compound; symmetry; case; theory; remark; ionization potential [eV]
monoclinic CuAlSeS; Cc; (11-1) facet, top layer S, then Al, from the bulk band edges; hybrid DFT (HSE06); -; 6.11
tetragonal BiCu2O4 (bismuth copper oxide); I41/a; (110) facet, top layer O, then Bi, from the bulk band edges; DFT (r2SCAN); -; 5.53
orthorhombic Ba5Fe4S11 (barium iron sulfide); Pmn21; (100) facet, top layer S, then Ba and BaS, from the bulk band edges; hybrid DFT (HSE06); -; 4.76
Mg4Te3Se; P-4m2; (114) surface, ending in Mg4Te3Se over Mg4Te3Se, from the bulk band edges; hybrid DFT (HSE06); -; 6.36
monoclinic copper hydroxyfluoride; P21/c; (010) facet, top layer CuF, then OH, from the bulk band edges; hybrid DFT (HSE06); -; 7.65
rhombohedral GaAlP2 (gallium aluminum phosphide); R3m; (01-18) facet, top layer GaAlP2, then GaAlP2, from the bulk band edges; DFT (r2SCAN); -; 5.69
orthorhombic SrCaCrF7 (strontium calcium chromium fluoride); Pnma; (100) facet, top layer F, then CaF4, from the bulk band edges; r2SCAN+U; -; 6.87
TlHgAsS3; Cmce; (110) surface, ending in Tl over S and 2 S, from the bulk band edges; hybrid DFT (HSE06); -; 5.80
cubic Mg3ZnO4 (magnesium zinc oxide); P-43m; (110) facet, top layer Mg2O2, then MgZnO2, from the bulk band edges; DFT (r2SCAN); -; 5.88
Ba2SrO3; P-3m1; (10-11) surface, ending in half a plane of Ba over O and Sr, from the bulk band edges; hybrid DFT (HSE06); -; 3.72
orthorhombic ZnNi4O5 (zinc nickel oxide); Immm; (010) facet, top layer ZnNi4O5, then ZnNi4O5, from the bulk band edges; hybrid DFT (HSE06); -; 5.62
monoclinic hafnium trisulfide; P21/m; (001) facet, top layer 2 S, then Hf, from the bulk band edges; r2SCAN+rVV10; -; 6.23
monoclinic Ca2GaMoO6 (calcium gallium molybdenum oxide); P21/c; (001) facet, top layer Ca2O2, then 2 O, from the bulk band edges; hybrid DFT (HSE06); -; 3.24
Rb2C6O4Br2·2H2O; P21/c; (11-1) surface, ending in Br (out of BrH) over half a plane of Rb2O2, H (out of BrH) and OH, from the bulk band edges; r2SCAN+rVV10; -; 5.02
monoclinic ZrNbO4 (zirconium niobium oxide); C2/m; (010) facet, top layer ZrNbO4, then ZrNbO4, from the bulk band edges; hybrid DFT (HSE06); -; 4.51
monoclinic Sr6Mg7H26 (strontium magnesium hydride); C2/m; (010) facet, top layer a half layer of Mg2H16, then Sr6Mg5H10, from the bulk band edges; hybrid DFT (HSE06); -; 5.88
tetragonal MgBeTe2 (magnesium beryllium telluride); I-42d; (101) facet, top layer a half layer of Te, then Mg, from the bulk band edges; r2SCAN+rVV10; -; 5.74
tetragonal Ca3ZnO4 (calcium zinc oxide); P4/mmm; (111) facet, top layer CaO, then ZnO, from the bulk band edges; DFT (r2SCAN); -; 4.20
BaSeO3; P21/m; (001) surface, ending in O over Se, from the bulk band edges; hybrid DFT (HSE06); -; 6.25
Ga3AlP4; P-43m; (110) surface, ending in Ga2P2 over GaAlP2, from the bulk band edges; hybrid DFT (HSE06); -; 5.91
orthorhombic magnesium niobate; Pbcn; (010) facet, top layer 6 O, then Mg, from the bulk band edges; hybrid DFT (HSE06); -; 8.54
rhombohedral Ba4TiRu3O12 (barium titanium ruthenium oxide); R-3m; (10-11) facet, top layer Ti, then Ba, from the bulk band edges; hybrid DFT (HSE06); -; 4.60
Tutton salt Cs2Cr(SO4)2·6H2O; -; (10-2) facet, top layer H, then O, a half layer of H, a half layer of H, H and O, from the bulk band edges; hybrid DFT (HSE06); -; 4.48
tetragonal BaLa2FeS5 (barium lanthanum iron sulfide); I4/mcm; (112) facet, top layer a half layer of Fe2S2, then S, from the bulk band edges; DFT (r2SCAN); -; 4.46
monoclinic AgVP2S6; P2/c; (110) facet, top layer a half layer of S, then S, Ag, P, a half layer of S and S, from the bulk band edges; r2SCAN+rVV10; -; 5.98
triclinic KPS; P-1; (100) facet, top layer K, then O, from the bulk band edges; DFT (r2SCAN); -; 6.96
rhombohedral Sc7BCl12; R3; (11-20) facet, top layer Cl, then Cl, Cl and Sc, from the bulk band edges; DFT (r2SCAN); -; 4.16
triclinic AgBiFe2O6(O2); P1; (-112) facet, top layer Ag, then O, from the bulk band edges; hybrid DFT (HSE06); -; 6.47
monoclinic LaEr3S6 (lanthanum erbium sulfide); P21/m; (30-1) facet, top layer 2 S, then S, from the bulk band edges; DFT (r2SCAN); 4f levels left out; 6.28
orthorhombic SrCaMgSbP; Cmc21; (100) facet, top layer SrCaMgSbP, then SrCaMgSbP, from the bulk band edges; hybrid DFT (HSE06); -; 3.95
lithiowodginite (LiTa3O8); -; (010) facet, top layer 2 O, then 2 O and 2 Ta, from the bulk band edges; DFT (r2SCAN); -; 9.46
cubic AgInCr4Se8 (silver indium chromium selenide); F-43m; (110) facet, top layer Cr, then 2 Se, from the bulk band edges; DFT (r2SCAN); -; 5.38